Calculated properties

Crystal & Space group & Functional & DOS near E$_{F}$ (about ±0.4 eV) [states/eV per atom] \\
\hline
orthorhombic BaSrAgCuO$_{4}$ & Pmmm & WC & 0.225 \\